Simulation summary

1. AgPt$_2$Sc$_4$ (space group R$\bar{3}$m): r2SCAN meta-GGA NN Sc–Pt separation 2.74 Å, NN Sc–Ag separation 2.89 Å
2. ZnAu$_5$Pd$_4$ (space group P4/mmm): r2SCAN meta-GGA NN Au–Zn separation 2.69 Å, NN Pd–Au separation 2.80 Å
3. PrCaKBr$_6$ (space group P$\bar{3}$1c): r2SCAN+rVV10 NN Ca–Br separation 2.88 Å, NN Pr–Br separation 2.92 Å, NN K–Br separation 3.25 Å
4. FeBa$_2$Se$_3$ (space group Pnma): r2SCAN+rVV10 NN Fe–Se separation 2.42 Å, NN Ba–Se separation 3.25 Å
5. LiMo$_2$P$_3$O$_{12}$ (space group P$\bar{1}$): r2SCAN+U NN P–O separation 1.50 Å, NN Li–O separation 1.92 Å, NN Mo–O separation 1.95 Å
6. C$_{18}$H$_8$CuF$_4$N$_2$O$_4$ (space group P$\bar{1}$): r2SCAN+rVV10 NN H–C separation 1.08 Å, NN C–O separation 1.23 Å, NN N–C separation 1.33 Å, NN C–F separation 1.34 Å, smallest carbon–carbon separation d$_{min}$ 1.38 Å, NN Cu–O separation 1.93 Å
7. Bi$_2$Ga$_4$In$_5$ (space group C2/m): r2SCAN meta-GGA smallest gallium–gallium separation d$_{min}$ 2.54 Å, NN In–Ga separation 2.77 Å, NN Ga–Bi separation 3.01 Å, smallest indium–indium separation d$_{min}$ 3.09 Å
8. Al$_2$ZnAg$_3$ (space group Pmmn): r2SCAN meta-GGA NN Ag–Al separation 2.73 Å, NN Ag–Zn separation 2.76 Å
9. GaPd$_2$RhSc$_4$ (space group R$\bar{3}$m): r2SCAN meta-GGA NN Sc–Rh separation 2.76 Å, NN Sc–Pd separation 2.80 Å, NN Sc–Ga separation 2.88 Å
10. NpY$_2$Tl$_3$Te$_6$ (space group C2/m): r2SCAN+rVV10 NN Y–Te separation 3.09 Å, NN Np–Te separation 3.15 Å, NN Tl–Te separation 3.41 Å
11. Zr$_3$GeTe$_3$ (space group I4$_1$32): r2SCAN+rVV10 NN Zr–Ge separation 2.69 Å, NN Zr–Te separation 2.92 Å
12. Mg$_2$Sc$_5$ (space group I4/mmm): r2SCAN meta-GGA smallest magnesium–magnesium separation d$_{min}$ 3.11 Å, smallest scandium–scandium separation d$_{min}$ 3.24 Å
13. Al$_3$InPt$_2$Sc$_2$ (space group Cm): r2SCAN meta-GGA NN Pt–Al separation 2.50 Å, NN Pt–In separation 2.71 Å, NN Sc–Pt separation 2.72 Å
14. Zn$_3$AgSc$_2$ (space group Fmmm): r2SCAN meta-GGA smallest zinc–zinc separation d$_{min}$ 2.50 Å, NN Ag–Zn separation 2.59 Å, NN Sc–Zn separation 2.95 Å, NN Sc–Ag separation 2.99 Å
15. Na$_3$VSiO$_7$B (space group P2$_1$/m): r2SCAN+U NN B–O separation 1.33 Å, NN Si–O separation 1.62 Å, NN V–O separation 1.83 Å, NN Na–O separation 2.23 Å
16. CeBaLiTe$_3$ (space group Cmcm): r2SCAN+rVV10 NN Li–Te separation 2.76 Å, NN Ce–Te separation 3.16 Å, NN Ba–Te separation 3.48 Å
17. Pa$_3$BiRb$_4$O$_{12}$ (space group Im$\bar{3}$m): r2SCAN meta-GGA NN Bi–O separation 2.15 Å, NN Pa–O separation 2.17 Å, NN Rb–O separation 3.07 Å
18. Al$_2$AgSe$_4$ (space group I$\bar{4}$): r2SCAN+rVV10 NN Al–Se separation 2.38 Å, NN Ag–Se separation 2.61 Å
19. Ru$_2$PuYb (space group R$\bar{3}$m): r2SCAN meta-GGA NN Pu–Ru separation 2.40 Å, NN Yb–Ru separation 2.95 Å
20. NbSr$_2$Li$_3$N$_4$ (space group Pnnm): r2SCAN meta-GGA NN Nb–N separation 1.95 Å, NN Li–N separation 2.05 Å, NN Sr–N separation 2.60 Å
21. Co4PdPt5 (space group P4/mmm): r2SCAN meta-GGA NN Co–Pt separation 2.61 Å, smallest palladium–palladium separation d$_{min}$ 2.69 Å
22. VTiSb (space group Pmmn): r2SCAN meta-GGA NN V–Sb separation 2.75 Å, NN Ti–Sb separation 2.78 Å
23. HfMnCu$_2$S$_4$ (space group I$\bar{4}$2m): r2SCAN meta-GGA NN Cu–S separation 2.31 Å, NN Mn–S separation 2.40 Å, NN Hf–S separation 2.41 Å
24. Nd3Os (space group Pnma): r2SCAN meta-GGA NN Nd–Os separation 2.82 Å
25. BaSrCu2 (space group P-6m2): r2SCAN+rVV10 smallest copper–copper separation d$_{min}$ 2.50 Å, NN Sr–Cu separation 3.18 Å, NN Ba–Cu separation 3.28 Å
26. In$_{15}$Mg$_4$Sr (space group P4/mmm): r2SCAN meta-GGA NN Mg–In separation 3.20 Å, smallest indium–indium separation d$_{min}$ 3.23 Å, NN Sr–In separation 3.30 Å
27. Fe$_3$Sc$_2$Ge$_4$ (space group Fmmm): r2SCAN meta-GGA NN Fe–Ge separation 2.46 Å, NN Sc–Ge separation 2.84 Å
28. Pt$_{14}$RhFe (space group Amm2): r2SCAN meta-GGA NN Fe–Pt separation 2.72 Å, NN Rh–Pt separation 2.73 Å, smallest platinum–platinum separation d$_{min}$ 2.74 Å
29. Sn$_2$Pd$_3$Ba (space group P6mm): r2SCAN meta-GGA NN Pd–Sn separation 2.70 Å, NN Ba–Pd separation 3.31 Å
30. Co$_5$LiF$_{12}$ (space group Cmmm): r2SCAN+U NN Co–F separation 1.93 Å, NN Li–F separation 2.04 Å
31. MnTeS$_4$ (space group P2/m): r2SCAN+rVV10 NN Mn–S separation 2.36 Å, NN Te–S separation 2.63 Å
32. Be$_2$NpSi$_2$ (space group P4/nmm): r2SCAN meta-GGA NN Be–Si separation 2.25 Å, NN Np–Si separation 3.00 Å